Computed values

Al3InN6Sc2 (Pmm2), substitutional Cd on the Al site (CdAl) (site 3 of 3), site fraction 1/12 | PET-OMat-S+D3(BJ) (machine-learned potential) | energy of substitution 5.38 eV
AgCa2Si3 (Fmmm), substitutional As on the Si site (AsSi) (site 2 of 2), site fraction 1/12 | HSE06 hybrid DFT | energy of substitution -0.28 eV
CTi2Tl (P63/mmc), substitutional Si on the C site (SiC), site fraction 1/8 | DFT-LDA (remark: doubtful: it includes the strain energy of another functional's geometry) | energy of substitution 2.95 eV
1T'-TaTe2 (C2/m), substitutional Hf on the Ta site (HfTa) (site 1 of 2), site fraction 1/9 | DFT-LDA (remark: doubtful: it includes the strain energy of another functional's geometry) | energy of substitution -0.89 eV
Hf5Te4 (I4/m), substitutional Mo on the Hf site (MoHf) (12-fold site), site fraction 1/15 | vdW-DF3-opt2 (remark: doubtful: it includes the strain energy of another functional's geometry) | energy of substitution 0.54 eV
Nb5Se4 (I4/m), substitutional Ni on the Nb site (NiNb) (7-fold site), site fraction 1/15 | HSE06 hybrid DFT | energy of substitution 0.91 eV
Al4CuMo (P4/mmm), substitutional Co on the Cu site (CoCu), site fraction 1/4 | DFT-LDA | energy of substitution -0.20 eV
Ga8Se5S3 (P3m1), Zn substituting for Ga (site 2 of 8), 1 in 24 | rVV10 | energy of substitution 0.42 eV
Sn2TiV5 (P-4m2), substitutional Hf on the Ti site (Hf(Ti)), site fraction 1/4 | PET-MAD-S 1.6 (machine-learned potential) | energy of substitution 0.53 eV
Hf2Zr2VS10 (P3m1), Br substituting for S (site 2 of 10), 1 in 30 | MACE-MPA-0+D3(BJ) (machine-learned potential) | energy of substitution -0.52 eV
GeRhSi2Sr (I4mm), substitutional As on the Si site (AsSi), site fraction 1/10 | r2SCAN meta-GGA | energy of substitution -0.28 eV
Fe2Ge3 (P-4c2), substitutional Bi on the Ge site (BiGe) (5-fold site), site fraction 1/24 | MACE-MPA-0 (machine-learned potential) | energy of substitution 1.82 eV
Ba2YPd3Sb4 (C222), Ag substituting for Pd (4-fold site), 1 in 9 | HSE06 hybrid DFT (remark: doubtful: it includes the strain energy of another functional's geometry) | energy of substitution 0.42 eV
AlCuTe2 (I-42d), substitutional Zn on the Cu site (ZnCu), site fraction 1/8 | GGA-PBEsol | energy of substitution 0.79 eV
Pd2Sb (Cc), substitutional Bi on the Sb site (BiSb) (9-fold site), site fraction 1/12 | MACE-MPA-0 (machine-learned potential) | energy of substitution 0.74 eV
Al2As5B4P (Cm), substitutional Si on the As site (SiAs) (site 3 of 5), site fraction 1/15 | HSE06 hybrid DFT (remark: doubtful: it includes the strain energy of another functional's geometry) | energy of substitution 0.80 eV
HfZr2TaSe8 (P2/m), Sb substituting for Se (site 3 of 4), 1 in 16 | vdW-DF3-opt2 (remark: doubtful) | energy of substitution 1.61 eV
Pb5STe4 (C2/m), substitutional Bi on the Pb site (BiPb) (next to 6 Te), site fraction 1/15 | r²SCAN-L (remark: doubtful: it includes the strain energy of another functional's geometry) | energy of substitution 1.27 eV
Y2FeIr4P3 (C222), Ru substituting for Ir (site 2 of 3), 1 in 12 | GGA-PBEsol | energy of substitution -0.30 eV
AlAsGaP (Pmm2), substitutional Zn on the Al site (ZnAl), site fraction 1/8 | HSE06 hybrid DFT (remark: doubtful: it includes the strain energy of another functional's geometry) | energy of substitution 1.73 eV
KNbO3 (P4mm), Se substituting for O (next to 2 Nb), 1 in 24 | r2SCAN meta-GGA | energy of substitution 5.45 eV
S2Se4Sn2Ti (P-3m1), substitutional Cl on the Se site (ClSe) (next to 3 Ti), site fraction 1/16 | DFT-LDA (remark: doubtful: it includes the strain energy of another functional's geometry) | energy of substitution -1.13 eV
PtS6Ta2 (C2/m), substitutional Sb on the S site (SbS) (site 2 of 3), site fraction 1/18 | r²SCAN+D3(BJ) | energy of substitution 2.27 eV
WTi2C2Si (P63/mmc), Sn substituting for Si, 1 in 8 | PET-OMat-S (machine-learned potential) | energy of substitution 0.49 eV
NiAs-type PtSn (P63/mmc), W substituting for Pt, 1 in 16 | GGA-PBEsol (remark: doubtful) | energy of substitution 3.21 eV
Sc3NbO (R-3m), Sn substituting for Nb, 1 in 7 | PET-MAD-S 1.6 (machine-learned potential) | energy of substitution -3.18 eV
Hf4Se10Ta (P-1), substitutional Nb on the Hf site (NbHf) (site 1 of 2), site fraction 1/8 | rVV10 | energy of substitution 1.71 eV
CdSe (Pmmn), substitutional S on the Se site (SSe) (site 1 of 2), site fraction 1/12 | r2SCAN meta-GGA | energy of substitution -0.11 eV
Ga6RuSr2 (P-3), substitutional In on the Ga site (InGa), site fraction 1/18 | r2SCAN meta-GGA | energy of substitution 0.21 eV
Y2I3 (C2/m), Zr substituting for Y (9-fold site), 1 in 12 | HSE06+D3(BJ) | energy of substitution 1.39 eV
Cl2PRh, substitutional As on the P site (AsP) in a sheet, site fraction 1/9 | GGA-PBEsol | energy of substitution 0.69 eV
M'-O4TaY, substitutional Na on the Y site (NaY), site fraction 1/4 | SevenNet-l3i5 (machine-learned potential) | energy of substitution 8.96 eV